Within SevenNet-l3i5 (machine-learned potential), the (10-10) surface of Co2AlPb2 (P-3m1) (3.5 Å film) is found to have a γ_surf of 1.06 J/m^2.

Within DFT-PBE, alpha-tungsten monoboride is found to have a D(E) averaged from about 0.4 eV below to about 0.4 eV above E_F of 0.303 states/eV per atom.

the AlGaN2(1 0 0) surface (P-4m2, No. 115) (4.7 Å thick film) was studied in DFT-PBE (remark: doubtful: it includes the strain energy of another functional's geometry), where its γ_surf equals 2.08 J/m^2.

Mo2S3Se (Cm, No. 8) was studied in rev-vdW-DF2, where its volume per atom equals 18.4 Å^3/atom.

Within PBE+D3(BJ), the NaPZn(1 0 0) surface (P4/nmm, No. 129) (8.0 Å thick film) is found to have an electron affinity (EA) of 2.89 eV.

Within PET-MAD-S 1.6 (machine-learned potential), a Sc atom occupying a Zr lattice site (site 1 of 2) in C2SiZr (P3m1, No. 156) (site fraction 1/8) is found to have a substitutional energy of 0.59 eV.

An As atom occupying a S lattice site (site 3 of 3) in NbS3SeW (P3m1, No. 156) (doped with 16.7% arsenic) was studied in PBE+D3(BJ), where its length of lattice vector a equals 3.259 angstrom, its length of lattice vector c equals 12.12 angstrom, its mean dopant-site bond length (CN = 3) equals 2.582 angstrom and its relative change in volume per atom equals 0.190 %.

Within TPSS, V substituting for Cr in NaCrSe2 (R-3m) (1 in 7) is found to have a total spin magnetic moment of the cell of 20 μB and a maximum local spin moment of 3.045 μB.

A Ti atom occupying a Sb lattice site (5-fold site) in MnSb2Se4 (C2/m, No. 12) (doped with 12.5% titanium) was studied in rev-vdW-DF2 (remark: doubtful: the moment doesn't fit the electron count, so bands are partly filled on this k-mesh), where its total spin magnetic moment of the cell equals 20.75 μB and its maximum local spin moment equals 4.189 μB.

Within HSEsol, the Cr2SbTe(11-20) surface (P-6m2, No. 187) (4.0 Å thick film) is found to have a calculated band gap of 0.00 eV.

Ge substituting for Al in a sheet of AlCl3 (25% Ge) was studied in HSE06+D3(BJ), where its electron affinity (EA) equals 5.88 eV.

Within DFT-r2SCAN, a Cd atom occupying a Mg lattice site in a sheet of H2MgO2 (site fraction 1/7) is found to have an electron affinity (EA) of 0.85 eV.

the BiFeI(1 0 0) surface (Pmn21, No. 31) (9.3 Å thick film) was studied in DFT-PBEsol (remark: doubtful), where its D(E) averaged from about 0.2 eV below to about 0.2 eV above E_F equals 0.683 states/eV per atom.

the AlGaN4Y2(0 1 0) surface (Cm, No. 8) (7.0 Å thick film) was studied in DFT-PBEsol, where its VBM depth below vacuum equals 3.69 eV.

Within DFT-PBEsol, the ThCr2Si2-type As2BaPd2(1 0 0) surface (I4/mmm, No. 139) (8.9 Å thick film) is found to have a D(E) averaged from about 0.2 eV below to about 0.2 eV above E_F of 0.390 states/eV per atom.

FeNiP (P-62m, No. 189) was studied in revTPSS, where its D(E) averaged from about 0.4 eV below to about 0.4 eV above E_F equals 0.562 states/eV per atom, its electron spin polarization in an energy window around E_F equals -49.78 % and its maximum local spin moment equals 1.361 μB.

the α-zirconium monosilicide(1 0 0) surface (Pnma, No. 62) (10.4 Å thick film) was studied in DFT-PBEsol, where its WF equals 2.73 eV.

In5P3Sb2 (I-4m2, No. 119) was studied in PET-OMAD-S (machine-learned potential), where its frequency of the lowest Γ-point optical mode (negative values denote imaginary frequencies) equals 33.87 cm^-1.

Within DFT-PBEsol, a neutral In self-interstitial in AlIn7N8 (Cm, No. 8) (32-atom simulation cell, with respect to the elemental phases) is found to have an E_form of 6.13 eV.

Within DFT-r2SCAN, Bi2Mg2Sr (P-3m1, No. 164) is found to have a length of lattice vector a of 4.811 angstrom and a length of lattice vector c of 7.989 angstrom.

the LiO2Ti(1 1 0) surface (P4/mmm, No. 123) (6.3 Å thick film) was studied in DFT-PBE, where its γ_surf equals 0.75 J/m^2.

A Pb atom occupying an Al lattice site in MoSi2-type AlCr2 (site fraction 1/9) was studied in MACE-MPA-0 (machine-learned potential), where its substitutional energy equals 2.91 eV.

Within PBE+D3(BJ), S2Se2TaW (Pm, No. 6) is found to have a D(E) averaged from about 0.2 eV below to about 0.2 eV above E_F of 0.458 states/eV per atom.

The (110) surface of TiCo (Pm-3m) (4.2 Å film) was studied in PET-OMat-S (machine-learned potential), where its γ_surf equals 1.71 J/m^2.